DFT results

Within RPBE//r²SCAN+rVV10, the ligand transfer F* + SiBr4 → Br* + SiFBr3, which hands Br to a top Hf atom (originally bonded to 5 F and 3 O) on fluorinated monoclinic HfO2(-111), with 18.3 F per nm² (1.31 nm² cell) (remark: r2SCAN+rVV10 missed its lab check on barriers; a higher saddle may lie on the way; a lower path may exist; the product has a lower form; the starting site has a lower form; the surface is metastable, as it has a lower form) is found to have an overall barrier including desorption (largest rise from any state to a later one) of 2.36 eV. Within rev-vdW-DF2, a single Mo adatom on Si(100)-(2×1), with one H on each dimer atom (including any reaction with the surface) (remark: the same calculation in r2SCAN+rVV10 missed its lab check; an atom lies within the surface; it reacts with the surface, and a lower structure may well be missing) is found to have an E_bind vs. free atom (> 0 if bound) of 4.13 eV. Within DFT-r2SCAN, an In atom (bonded to 5 O; 3.80 Å from the defect) at interstitial H (charge +1; as a hydroxyl; nearest metals Ga at 2.5 Å, Ga at 2.5 Å, In at 2.8 Å, In at 2.8 Å and Ga at 3.2 Å) in glassy InGaZnO4 (remark: such values missed their lab check, which had only other elements; a learned potential made the glass; includes a lasting rearrangement of the glass; the sign means little, as η is near 1) is found to have a ¹¹⁵In quadrupolar coupling constant C_Q of -131 MHz and a quadrupole asymmetry parameter η of 0.91. INT2 of the aqueous acid hydrolysis of the Si–O bond in the Si(OSiH3)(OH)2–OSiH3 cluster (SiO2 model) with H3O⁺ (4 further explicit waters, etchant at 1 mol/L, associative path; at this point: adduct) was studied in ωB97M-V/SMD//B3LYP-D4, where its bond order (Wiberg) of the Si–O linkage to the departing fragment equals 0.68, its IAO net charge q(Si) of the central atom equals 1.88 e and its IAO-derived partial atomic charge on the O being displaced equals -1.02 e. wurtzite AlN doped with Hf (6.25% of cation sites), charge-compensated by cation vacancies (2.08% of cation sites) (biaxially strained (0%) (0001) film, single Al44Hf3N48 SQS, coherent polarization reversal through the layered hexagonal phase) was studied in DFT-PBEsol (remark: not checked against measurements), where its polarization reversal barrier equals 316.8 meV per formula unit, its energy of the polarization-reversed state with respect to the starting state, for a fixed dopant arrangement equals 2.3 meV per formula unit and its P_s = ΔP/2 along the c axis equals 127.1 μC/cm². An O atom (bonded to 1 In and 2 Ga; to 1 In and 3 Ga without the defect; 2.10 Å from the defect) at an O vacancy holding two H (charge 0; as two H on metals; the missing O was bonded to 1 In, 1 Ga and 2 Zn; nearest metals Zn at 1.9 Å, Zn at 2.0 Å, In at 2.2 Å, Ga at 2.3 Å and Ga at 3.6 Å) in amorphous In-Ga-Zn oxide (In:Ga:Zn = 1:4:1) was studied in HSE06 on r²SCAN geometries (remark: such values missed their lab check; a learned potential made the glass; includes a lasting rearrangement of the glass), where its ¹⁷O NMR quadrupolar coupling parameter C_Q equals 5.83 MHz. Within DFT-r2SCAN, Ga on Mg's site next to Ti on Mg's site in MgO (space group Fm-3m) (in its lowest form at each charge) (remark: not checked against measurements) is found to have a trace of the relaxation volume tensor for q = +1, E_F at the VBM of 3.5 Å³ and a defect relaxation volume in charge state +1 at E_F = E_CBM of 13.3 Å³. Within HSE06 (relaxed in HSE06), amorphous Ga2O3 containing an H_i defect (E_F = E_CBM, μ = ½E(H2)) (remark: a learned potential made the glass; the activation energy is too high, to judge by measurements) is found to have a std. dev. over samples of the combined lowest formation energy and long-range migration barrier, charge +1 of 0.13 eV. An ordered monolayer of the amine C8H19N (R-NH2 → RNH2*, R = octyl) on β-Mo2N, clean (001) surface (areal density 5.54 nm⁻², 1-molecule supercell) was studied in BEEF-vdW on rev-vdW-DF2 geometries (remark: this kind of calculation missed its lab check; r2SCAN+rVV10's magnetism here may be an artefact; such changes were mostly too negative; its size may be too small, as electrons can leak through the layer), where its work function change upon coating equals -2.15 eV. the aqueous [WO2F3(OH)]³⁻ ion (spin-1/2 octahedral complex) was studied in B3LYP-D4/C-PCM with 12 explicit outer waters, where its average tungsten–fluorine bond length equals 2.086 angstrom, its mean bond length ⟨W–O_oxo⟩ equals 1.818 angstrom, its W–O(H) bond length (avg.) equals 2.039 angstrom, its H-bond count with outer waters (solute as donor) equals 1 and its number of HOH···solute hydrogen bonds from the outer waters equals 11. Within DFT-HSE06, O-site N near the a-HfO2/a-InGa3Zn2O8 interface (distance to interface 1 = 1.1 Å, in a-HfO2, Hf coordination number 3) (remark: one site in one model) is found to have a net spin magnetic moment in charge state +4 of 1 μB, a shortest interatomic distance from the N atom to a bonded neighbour, O, charge state +4 of 1.265 angstrom, an IAO charge of the N atom, charge state +4 of 0.12 e and a largest Hirshfeld atomic magnetic moment, on N, in charge state +4 of 0.49 μB. The etch step (*As)2(*AsH)GaBr → the surface without it + GaBr(g) (GaBr leaving; once the site has reacted with 1 HBr) on bare (110)-oriented GaAs substrate (1.35 nm² supercell) was studied in HSE06-D3(BJ)//r²SCAN+rVV10 (remark: not checked against measurements; it's only for a move to another site), where its reaction energy to the adsorbed final state, before desorption equals 1.84 eV. the elementary step CH3C(CH3)N* → CH3C(CH2)N* + H* on the Al/Cu-terminated θ-CuAl2(101) surface was studied in harmonic transition-state theory on rev-vdW-DF2 (remark: this method missed its lab check on barriers), where its log10 k_fwd (s⁻¹) at 200 °C equals 3.7, its log10 k_fwd (s⁻¹) at 300 °C equals 5.1, its log10 k_fwd (s⁻¹) at 400 °C equals 6.2 and its log10 of the reverse rate constant in s⁻¹ at 300 °C, per site at unit coverages equals 8.1. Within r²SCAN ΔSCF on r²SCAN+rVV10 geometries, an N atom (bonded to H and 2 C, and to Ru of the surface) of intact adsorbed HNEt2 on clean (0001) surface of ruthenium (surface concentration Γ = 0.99 nm⁻²) (remark: its lab check passed, but had no case like this) is found to have a N 1s core-level binding energy relative to E_F (calibrated against one experimental peak) of 399.61 eV. the dissociation of adsorbed SiH3Cl into adsorbed SiH3 and Cl on the Si-terminated C54-TiSi2(111) surface precovered with 4.4 CH3CH(CH3)O/nm² (1.36 nm² surface supercell) was studied in rev-vdW-DF2 (remark: this method missed its lab check on clean surfaces' barriers; the layer has a lower arrangement that the search missed; the saddle has no imaginary mode on a rigid slab; the surface itself rearranges; counts from the reactant's rearranged layer; the top may be too high, as its layer is in a higher form than the reactant's; the search may have missed a lower arrangement of the layer; further bonds break past the saddle), where its E_TS relative to the gas-phase reactant equals 0.61 eV and its transition-state destabilisation relative to the clean surface, both energies referenced to the gas (positive = less stable) equals 0.68 eV. Within DFT-PBEsol, W60B15N25 as a non-crystalline solid (formed by rapid cooling of the melt) (remark: some light atoms bonded to each other; a learned potential made the glass) is found to have a mass per unit volume of 15.7 g/cm³. the gas-phase ligand exchange B(CH3)3 + Si(CH3)3(N(CH3)2) → B(CH3)2(N(CH3)2) + Si(CH3)4 was studied in r²SCAN-D4//ωB97X-D3(BJ) (remark: not checked against measurements), where its 298 K reaction enthalpy equals -72.9 kJ/mol. Within HSE06 on r²SCAN geometries, a Ga atom (bonded to 5 O; 3.79 Å from the defect) at an O vacancy holding one H (charge -1; as H on metal; the missing O was bonded to 3 Ga; nearest metals Ga at 1.9 Å, Ga at 2.1 Å, Ga at 2.2 Å, Ga at 3.2 Å and Ga at 3.3 Å) in a-InGaO (In:Ga = 1:5) (remark: such values missed their lab check; a learned potential made the glass; metals trap two of the electrons, and in HSE06 such forms are almost never as stable as charge +1) is found to have a gallium-71 quadrupolar coupling C_Q of 15.5 MHz. Ti_4 supported on bare W2N(001) with the tetragonal β-Mo2N structure (most stable structure located, not reacted with the substrate) was studied in r²SCAN+rVV10 (remark: this method missed its lab check; the intact adatom is only metastable; rests on an intact structure that is metastable against reacting with the surface; the slab's magnetism may be an artefact; the surface is metastable, as it has a lower form), where its energy gain per atom on clustering of isolated adatoms (positive if clustering is favorable) equals 0.43 eV. Within transition-state theory on RPBE//r²SCAN+rVV10, the reaction AsH3(g) → AsH2* + H* (dissociative adsorption; AsH2 goes to the Ge atom and H to the P atom) at the two atoms of one dimer (bare Ge and bare P) on 2×1-reconstructed clean Ge(001) (surface cell area 2.56 nm²) (remark: r2SCAN+rVV10 missed its lab check on barriers; the adsorbed state is at another site) is found to have a lg(k/s⁻¹), adsorbed state → TS, at 300 °C of 6.0, a lg(k/s⁻¹), adsorbed state → TS, at 400 °C of 7.0 and a lg(k/s⁻¹), adsorbed state → TS, at 500 °C of 7.7. An O atom (bonded to 4 Zn; 3.72 Å from the defect) (the higher in shift of 2 such) at an O vacancy (charge +2; the missing O was bonded to 2 Ga and 1 Zn; nearest metals Ga at 2.1 Å, Zn at 2.6 Å, Zn at 3.0 Å, Ga at 3.3 Å and Zn at 3.4 Å) in amorphous Ga-Zn oxide (Ga:Zn = 1:5) was studied in DFT-r2SCAN (remark: not checked against measurements; a learned potential made the glass; without the cell's charged background, about 0.2 eV higher per unit of positive charge; with the core hole its sign may differ), where its initial-state O 1s core-level binding energy shift relative to the O average in the defect-free film equals 0.37 eV and its O 1s binding energy shift in the initial-state approximation, relative to the same atom without the defect equals -0.02 eV. Within DFT-HSE06, a phosphorus substitutional on magnesium in Mg3CdTe4 (space group P-43m, No. 215) (ordered alloy) is found to have a most positive thermodynamically stable charge state of 2 e. solid Al(C14H23N2O2)(Me)2 (C14H23N2O2 has SMILES CC(C1=NC(C(C)C)CO1)=C1[N-]C(C(C)C)CO1) (molecular crystal, space group P212121, 8 formula units per primitive cell) was studied in rev-vdW-DF2 (remark: this method missed its lab check on differences between like compounds; this functional's sublimation energies depend on the pseudopotentials), where its electronic sublimation energy (no vibrational corrections) equals 121.0 kJ/mol, its sublimation enthalpy at 298 K, estimated as the static lattice energy magnitude minus 2RT equals 116.1 kJ/mol, its negative of the intermolecular contribution to the lattice energy (−U_inter) equals 125.0 kJ/mol and its ΔE_relax (isolated molecule, crystal geometry → optimized geometry) equals -3.9 kJ/mol. Within RPBE//rev-vdW-DF2, I loss from cyclo[CH(SiI)CHCHCHCH]* to the surface, giving cyclo[CH(Si)CHCHCHCH]* + I*, on Si/Ti-terminated Ti5Si3(0001) (remark: not checked against measurements; the program warned about an electronic state) is found to have a reaction energy relative to isolated adsorbed species, without coadsorbate interactions of -1.05 eV.